DFT results

## lanthanum copper rhodium germanide LaCuRhGe2 (I-4m2), (100) facet, film 8.4 angstroms in thickness
hybrid DFT (HSE06) results
calculated band gap: 0.0 eV

## CaPdZnGa (R3m), (11-20) surface, 4.3 Å film
DFT (r2SCAN) results
remark: doubtful
density of states within about 0.2 eV of the Fermi level: 0.656 states/eV per atom

## BeZn4S3Te2 (R3m), (11-20) surface, 3.9 Å film
DFT (PBEsol) results
ionization potential: 5.8 eV

## BaAgBi intermetallic (P-6m2), (11-20) facet, film 12.2 angstroms in thickness
vdW-DF2 results
work function: 3.7 eV

## Cd3Se2Te (I-4m2), neutral Cd interstitial, 30-atom cell
RS-DDH results
remark: doubtful: the k-mesh, or the interpolation on it, may be too coarse
calculated widest gap near the Fermi level: 0.655 eV
calculated gap between filled and empty levels: 0.649 eV

## MnCo2Al intermetallic (Fm-3m), iron atom occupying a manganese lattice site, 1 in every 8 substituted
DFT (PBEsol) results
substitution energy: 0.0 eV

## MgTiPd (P4/nmm), Nb substituting for Ti, 1 in 8
DFT (r2SCAN) results
density of states within about 0.4 eV of the Fermi level: 0.530 states/eV per atom

## strontium platinum tin arsenide SrPt2SnAs (P21/m), (010) facet, film 8.9 angstroms in thickness
WC+SOC results
work function: 3.9 eV

## pentlandite-type FeCo8S8, neutral cobalt monovacancy, 34 atoms per supercell, pure elements as reference
DFT (PBEsol) results
formation energy: 1.0 eV

## HfGaAl2 (I4/mmm), Zn substituting for Al, 1 in 18
DFT (r2SCAN) results
lattice constant a: 3.881 Å
lattice constant c: 9.025 Å
mean distance from the doped site to its 12 nearest neighbours: 2.877 Å
change in volume per atom: -0.050 %

## Ta2Nb (I4/mmm)
vdW-DF-cx results
density of states within about 0.2 eV of the Fermi level: 1.420 states/eV per atom
mean Fermi velocity: 4.821 10⁵ m/s

## BiSb2GaTe6 (Cm), neutral Te vacancy (site 4 of 6), 30-atom cell
r2SCAN+rVV10 results
remark: doubtful: the average over energy may be far from the value at the Fermi level itself, and can even change the other way
density of states within about 0.4 eV of the Fermi level: 0.282 states/eV per atom

## iron cobalt silicide FeCoSi (P-62m), neutral iron-on-cobalt antisite defect, 27 atoms per supercell, pure elements as reference
DFT (PBEsol) results
formation energy: 0.2 eV

## Ir2Co3PtAl2 (Pmmm)
SOGGA results
density of states within about 0.4 eV of the Fermi level: 1.181 states/eV per atom
spin polarisation near the Fermi level: -27.00 %
largest spin moment on one atom: 1.546 μB

## In5Sn6 intermetallic (C2/m)
SOGGA results
remark: doubtful: it includes the strain energy of another functional's geometry
formation energy: 0.0 eV/atom

## beta-Ga2O3 (C2/m), Rh substituting for Ga (6-fold site), 1 in 12
DFT (LDA) results
calculated widest gap near the Fermi level: 0.999 eV
calculated gap between filled and empty levels: 0.999 eV
experiment: undoped Ga2O3 (C2/m): band gap = 4.8 eV (approximate)

## KNaTeBr6 (P312)
hybrid DFT (HSE06) results
electron effective mass: 1.37 m_e

## pyrite CoS2, (001) facet, film 10.8 angstroms in thickness
CHGNet 0.3.0 (machine-learned potential) results
surface energy: 0.5 J/m2

## NbW5Mo2 intermetallic (I4/mmm)
r2SCAN+SOC results
density of states within about 0.4 eV of the Fermi level: 0.406 states/eV per atom

## TiTa2Ru4Al intermetallic, film, in (110) orientation,, ~9 Å thick, outermost Al replaced by Ir
HISS results
density of states within about 0.2 eV of the Fermi level: 0.431 states/eV per atom

## lithium thallium chloride LiTlCl4 (C2/m), neutral chlorine monovacancy (next to 2 Li and 1 Tl), 36 atoms per supercell, pure elements as reference
r2SCAN+D4 results
remark: doubtful: it includes the strain energy of another functional's geometry
formation energy: 1.8 eV

## ordered Mg0.25Zn0.75Pd (P4/mmm), neutral magnesium monovacancy, 32 atoms per supercell, pure elements as reference
DFT (PBEsol) results
formation energy: 2.3 eV

## CdHgS2 (Fdd2)
Stillinger-Weber (force field) results
volume: 25 Å³/atom

## VZn3Pt5 intermetallic (Imm2)
MACE-MPA-0 (machine-learned potential) results
shear modulus (Hill average): 55.43 GPa
Young's modulus (Hill average): 150.6 GPa
highest zone-centre vibration of the computed cell: 202.8 cm⁻¹
Poisson's ratio (Hill average): 0.358
longitudinal speed of sound in a polycrystal: 4.064 km/s
transverse speed of sound in a polycrystal: 1.909 km/s